dissociation of adsorbed N2H4 into 2 adsorbed NH2 on Ir(111) at a F precoverage of 13.6 nm⁻² (slab cell with a surface area of 1.03 nm²) was studied in rev-vdW-DF2 (remark: this method missed its lab check on clean surfaces' barriers; no saddle, and the path may rise further), where its energy of the highest point on the proposed path relative to the adsorbed reactant equals 0.84 eV and its energy at the proposed path's maximum minus that of the non-interacting adsorbed products equals 0.70 eV.
Within optB88-vdW//rev-vdW-DF2, chain-C6 adsorbed on Mo(110) (chain-C6: a chain of bare carbon atoms) (remark: the same calculation in rev-vdW-DF2 missed its lab check) is found to have a formation energy relative to CH4(g) and H2(g) of 6.86 eV.
An O atom (bonded to 2 In, 1 Ga and 1 Zn; 3.92 Å from the defect) at interstitial H (charge -1; as a hydroxyl; nearest metals Ga at 2.2 Å, Ga at 2.3 Å, Ga at 2.6 Å, Zn at 2.7 Å and Ga at 2.8 Å) in amorphous InGaZnO4 (cooled at 270 K/ps) was studied in LAK on r2SCAN geometries (remark: such values missed their lab check; a learned potential made the glass; metals trap two of the electrons, and in HSE06 such forms are almost never as stable as charge +1; includes a lasting rearrangement of the glass), where its ¹⁷O quadrupole coupling constant (C_Q) equals -1.86 MHz.
Within LAK on r2SCAN geometries, an In atom (bonded to 6 O; 2.80 Å from the defect) at interstitial H (charge -1; as a hydroxyl; nearest metals In at 2.5 Å, Zn at 2.7 Å, In at 2.8 Å, In at 2.8 Å and In at 3.1 Å) in amorphous phase of In-Ga-Zn-O with 2:1:3 cation stoichiometry (remark: such values missed their lab check, which had only other elements; a learned potential made the glass; it may ionize in a larger cell; metals trap two of the electrons, and in HSE06 such forms are almost never as stable as charge +1; includes a lasting rearrangement of the glass) is found to have a ¹¹⁵In quadrupolar coupling constant C_Q of 219 MHz.
an extra Al atom in hydrogenated amorphous silicon carbonitride (SiCN:H) with 21% H (Fermi level at mid-gap) was studied in PBEsol on r2SCAN geometries (remark: not checked against measurements; the glass is a bond-switching model; no lower charge was tried; the guest binds to a flaw of the glass in some cells; an electronic state is unsure), where its most stable charge state equals 0.00 e.
gaseous CoMe2⁺ (triplet, cation of: dimethylcobalt) was studied in ωB97X-D3(BJ), where its Co(center)–C(ligand) distance equals 1.895 angstrom and its bond angle ∠(C–Co–C) equals 80 deg.
The reaction O-H* + Ru(cymene)(chd) → O-Ru(chd)(cymene·H)* (Ru(cymene)(chd) = (1,3-cyclohexadiene)(p-cymene)ruthenium) at a full inhibitor layer of bis(dimethylamino)dimethylsilane (bound by SiMe2(NMe2)2 + H* → SiC4H12N* + C2H7N; 2.1 per nm²), less one molecule per cell, on OH-terminated amorphous SiO2 (4.1 OH nm⁻²) (in-plane cell area 1.45 nm²) was studied in HSE06-D3(BJ)//r2SCAN+rVV10 (remark: not checked against measurements; one patch of a glass that a learned potential made; the reference layer relaxed to a lower form; the slab has a lower form), where its TS energy relative to separated reactants equals 1.13 eV, its barrier height measured from the adsorbed state equals 2.16 eV, its inhibitor-induced shift in transition-state energy (inhibited minus uninhibited surface, each at its best site) equals 0.77 eV and its reaction energy from the separated reactants to the adsorbed products equals 0.35 eV.
Within CCSD(T)//ωB97X-D3(BJ), free-electron attachment to gas-phase B(CO) producing the atomic boron anion and neutral CO (remark: not checked against measurements) is found to have a thermochemical onset at 0 K of 0.49 eV.
PH3 adsorbed on amorphous Si3N4 with 4.3 NH2 and 4.3 NH per nm² (1.16 nm² cell) was studied in optB88-vdW//r2SCAN+rVV10 (remark: not checked against measurements; one patch of a glass that a learned potential made; the slab has a lower form), where its molecular ΔE_ads (negative for binding) equals -0.40 eV.
an isolated pair of neutral Ti and Co atoms (lowest electronic state found, relative to the separate atoms) was studied in scalar-relativistic CCSD(T) (remark: not checked against measurements), where its energy relative to the separated atoms at R = 0.25 Å equals 6709.4 eV, its energy relative to the separated atoms at R = 0.3 Å equals 4292.9 eV, its energy relative to the separated atoms at R = 0.35 Å equals 2888.9 eV, its energy relative to the separated atoms at R = 0.4 Å equals 2039.0 eV, its energy relative to the separated atoms at R = 0.45 Å equals 1487.2 eV and its energy relative to the separated atoms at R = 0.5 Å equals 1067.0 eV.
the gas-phase dissociative electron attachment e⁻ + 4-CF3C6H4NH2 → C7H4F3⁻ (SMILES FC(F)(F)c1cc[c]cc1) + NH2 (parent molecule: 4-(trifluoromethyl)aniline) was studied in PBE0-D3(BJ)//ωB97X-D3(BJ) (remark: not checked against measurements), where its thermochemical onset at 0 K equals 3.10 eV.
Mg substituting for Ga in monoclinic gallium(III) oxide (charge +1, spin 1, on the Ga site with 6 O at a mean 2.00 Å, about C1 symmetry, nucleus: Ga with 4 O at 1.81 to 1.90 Å, 4.58 Å from the atom with the most spin) was studied in PBEsol on HSE06 geometries, where its C_Q(⁶⁹Ga) equals 26.5 MHz and its net spin within the atom's Voronoi cell equals -0.003 electrons.
Within r2SCAN+rVV10, a 180° ferroelectric domain wall lying in the (10-10) plane of wurtzite Al0.667Y0.333N (IDB*-type inversion domain wall (zigzag), one random occupation of a 216-site cell) is found to have an average aluminum bond length within a domain of 1.931 angstrom, an average yttrium bond length within a domain of 2.270 angstrom, an average bond length of Al at the domain wall of 1.923 angstrom and an average bond length of Y at the domain wall of 2.246 angstrom.
Bis(ethylcyclopentadienyl)ruthenium adsorbed on a full inhibitor layer of chlorotrimethylsilane (bound by SiMe3Cl → SiC3H9* + Cl*; 2.2 per nm²) on TiN (100), bare (in-plane cell area 1.78 nm²) was studied in transition-state theory on r2SCAN+rVV10 (remark: not checked against measurements; with estimated vibrations), where its E_a(molecular desorption, 250 °C) in the Arrhenius rate law equals 0.67 eV, its log10 of the prefactor of molecular desorption in s⁻¹ at 250 °C equals 18.2, its log10(k_des/s⁻¹) for molecular desorption at 150 °C equals 10.3, its log10(k_des/s⁻¹) for molecular desorption at 250 °C equals 11.8 and its log10(k_des/s⁻¹) for molecular desorption at 350 °C equals 12.8.
PdBi2O4 in I4cm (geometry optimized at the r²SCAN level) was studied in DFT (PBEsol) (remark: it has a gap, or nearly one, in some functional, so may be no metal), where its resistivity–mean free path product for transport along a, constant-λ approximation equals 56.7 ×10⁻¹⁶ Ω m², its c-axis ρ₀λ figure of merit in the constant-mean-free-path approximation equals 47.8 ×10⁻¹⁶ Ω m² and its ρ·λ (constant-MFP model, with ρ taken as 3/Tr σ) equals 53.4 ×10⁻¹⁶ Ω m².
originally adsorbate-free Ge(100) with buckled dimer rows in p(2×2) order, with 1.6 F nm⁻² added by adsorption (1.28 nm² slab cell) was studied in r2SCAN+rVV10 (remark: this method missed its lab check on level shifts), where its change in vacuum level on surface modification, aligned to the potential in the slab interior equals 0.57 eV.
Within RPBE//rev-vdW-DF2, the reaction Al(CH3CH(CH2)CH3)2(CH3CH(CH3)O)* → Al(CH3CH(CH2)CH3)2* + CH3CH(CH3)O* on Al-terminated Al3Ti(110) is found to have an E_TS − E_IS, with the adsorbed reactant as initial state of 0.63 eV and a transition-state energy referenced to the vapour-phase reactant of 0.32 eV.
Within rev-vdW-DF2, an ordered monolayer of the sulfonic acid C10H5F17O3S (R-SO3H → RSO3* + H*, R = 1H,1H,2H,2H-perfluorodecyl, H* on a surface anion) on clean alpha-Al2O3 (0001) (remark: not checked against measurements; a small difference, which magnifies errors) is found to have a grafting energy per additional molecule between grafting densities of 2.56 and 3.41 nm⁻² (negative = favourable) of -3.2 eV.
the second intermediate in the aqueous cleavage of the Si-N bond of Si(NH2)(OH)2-NH2 (a cluster model of silicon nitride) by HF2⁻ (3 further explicit waters, etchant at 1 mol/L, associative path; at this point: adduct) was studied in B3LYP-D4/C-PCM, where its length of the Si–N bond to the leaving group equals 1.989 angstrom, its new-bond length d(Si–F) equals 1.731 angstrom and its ∠(new bond, bond to LG) equals 177 deg.
A surface Rh atom (bonded to 9 Rh, and to 2 C of the adsorbate; 0.1 Å above the adsorbate-free surface's top heavy atom; one of 2 alike) beside intact adsorbed pyridine on clean Rh(111) (adsorbed at a surface density of 1.01 × 10¹⁴ per cm²) was studied in RPBE ΔSCF on r2SCAN+rVV10 geometries (remark: its lab check passed, but had no case like this), where its Rh 3d5/2 binding energy (referenced to the Fermi level, calibrated to one measured line) equals 307.11 eV and its Rh 3d5/2 BE shift from the substrate signal equals -0.11 eV.
Within binary-encounter-Bethe (BEB) theory on Hartree-Fock orbitals with an ωB97M-V threshold, gaseous Mo(CO)3 (name: tricarbonylmolybdenum) (remark: not checked against measurements; Hartree-Fock's electronic state may differ from DFT's) is found to have a total electron ionization cross section at 10 eV of 0.839 Å², a total electron ionization cross section at 12 eV of 1.79 Å², a total electron ionization cross section at 15 eV of 2.98 Å², a total electron ionization cross section at 20 eV of 5.31 Å², a total electron ionization cross section at 30 eV of 9.38 Å² and a total electron ionization cross section at 50 eV of 12.9 Å².
a two-atom system of uncharged Na and Ir in free space (lowest electronic state found, relative to the separated-atom limit) was studied in scalar-relativistic PBE0 (remark: not checked against measurements; lacks spin-orbit coupling, which matters here), where its energy relative to the separated atoms at R = 1.5 Å equals 10.02 eV, its energy relative to the separated atoms at R = 1.6 Å equals 6.519 eV, its energy relative to the separated atoms at R = 1.8 Å equals 2.086 eV, its energy relative to the separated atoms at R = 2 Å equals -0.074 eV and its energy relative to the separated atoms at R = 2.2 Å equals -1.187 eV.
A Si atom (in C3H9OSi; bonded to O and 3 C) of reacted SiMe3(OMe) (split into C3H9OSi (on Al and Ru) and CH3 (on Al and Ru)) on clean RuAl(110) slab (adsorbed at a surface density of 1.00 × 10¹⁴ per cm²) was studied in r2SCAN+rVV10 (remark: other products may be lower), where its bond length d(Si-O) equals 1.70 angstrom, its bond length d(Si-C) equals 1.86 angstrom and its z − z(top heavy atom of the adsorbate-free surface) equals 3.0 angstrom.
N on Si's site next to interstitial O in diamond cubic Si in Fd-3m (charge 0, spin 1/2, about C1 symmetry, nucleus: O with 2 Si at 1.62 to 1.64 Å, part of the defect, 3.65 Å from the atom with the most spin) was studied in PBEsol on HSE06 geometries, where its isotropic hyperfine parameter a for ¹⁷O equals -2.71 MHz, its uniaxial hyperfine constant b of the oxygen-17 nucleus (A∥ = a + 2b) equals -0.78 MHz, its C_Q(¹⁷O) equals -4.70 MHz and its net spin within the atom's Voronoi cell equals 0.009 electrons.
An O atom (bonded to 2 Ga at 1.86 to 1.96 Å and 1 Zn at 1.93 Å; 3.1 Å from the defect's centre; 3.4 Å into the amorphous InGaZnO4 from the interface) at an O vacancy with added 2 F (charge 0; 2.9 Å into the amorphous InGaZnO4 from the interface) in a stack of amorphous SiO2 on an amorphous InGaZnO4 substrate (structural model 2) was studied in PBEsol ΔSCF on HSE06 geometries (remark: atoms' shifts narrowly missed their lab check; one small model of the interface; includes a wider rearrangement of the stack), where its core-level shift (CLS) of O 1s from its mean binding energy inside the pristine (defect-free) amorphous InGaZnO4 equals 0.01 eV, its O 1s core-level shift in the initial-state approximation, relative to the average for atoms inside the amorphous InGaZnO4 in the absence of the defect equals -0.14 eV and its final-state term in ΔE_B(O 1s), taking the interior mean of the defect-free amorphous InGaZnO4 as zero equals 0.15 eV.
Within r2SCAN with a full core hole, an O atom (neighbours In at 2.00 Å (which has 4 O), In at 2.04 Å (5 O)) in amorphous In-Ga oxide (In:Ga = 1:1) (defect-free, quenched sample 4, 1 eV broadening, energy scale calibrated to ZnO's measured peak) (remark: such values missed their lab check; a learned potential made the glass) is found to have a photon energy of the 5th of 5 absorption maxima at the oxygen K edge of 545.3 eV.
the reaction Al(N(CH3)2)(hfac)* → Al(N(CH3)2)* + hfac* on Al-terminated θ-CuAl2(001) (hfac: hexafluoroacetylacetonate) was studied in harmonic transition-state theory on optB88-vdW//rev-vdW-DF2 (remark: the same calculation in rev-vdW-DF2 missed its lab check on barriers; the surface itself rearranges; the barrier may be too low, as DFT didn't follow the whole path; the barrier may be far too high, as the path may not begin at the reactant's lowest pose), where its log10 of the reverse rate coefficient in s⁻¹ per surface site at 300 °C, for unit coverages of the reacting species equals 7.0.
the reaction 5 MoI4(g) + 38/3 SiH3Cl(g) → Mo5Si3(s) + 20/3 SiClI3(g) + 3 SiCl2(g) + 19 H2(g) was studied in rev-vdW-DF2 (remark: this method missed its lab check, putting depositions too far uphill), where its ZPE-uncorrected reaction energy (electronic energies only) equals -8.32 eV, its Gibbs free energy of reaction at 200 °C and 1 bar partial pressure of each gas equals -13.87 eV, its Gibbs free energy of reaction at 300 °C and 1 bar partial pressure of each gas equals -14.87 eV and its Gibbs free energy of reaction at 400 °C and 1 bar partial pressure of each gas equals -15.89 eV.
HCl bound to hydroxylated monoclinic HfO2(-111), areal OH densities: terminal 2.3/nm², bridging 2.3/nm² (adsorbed as the whole molecule, 0.76 per square nanometre) was studied in r2SCAN+rVV10 (remark: at best metastable, as a reacted form is lower in r2SCAN+rVV10), where its d_min(Cl_ads-Hf_surf) equals 3.02 angstrom, its shortest donor-H-to-acceptor distance in Cl-H···O hydrogen bonds from the adsorbate equals 1.93 angstrom and its largest adsorption-induced change in Cl-H bond length equals 0.040 angstrom.
An O atom (bonded to 2 In and 1 Ga at 1.83 to 2.31 Å) in amorphous oxide of In and Ga in the atomic ratio 3:1 (pristine structure from quench run 1) was studied in r2SCAN meta-GGA (remark: such values missed their lab check; a learned potential made the glass), where its ¹⁷O quadrupole coupling constant (C_Q) equals 4.75 MHz and its η_Q equals 0.84.
Within LAK on r2SCAN geometries, a Zn atom (bonded to 5 O at 1.98 to 2.17 Å) in amorphous oxide of In and Zn in the atomic ratio 5:1 (pristine structure from quench run 2) (remark: such values missed their lab check; a learned potential made the glass) is found to have a C_Q(⁶⁷Zn) of -10.1 MHz.
the pre-reaction complex of the gas-phase ligand exchange TaI5 + BH3 → TaHI4 + BH2I (spin-zero state) was studied in PW6B95-D3(BJ)//ωB97X-D3(BJ) (remark: not checked against measurements), where its H − H(separated reactants) at 298 K equals -35.3 kJ/mol.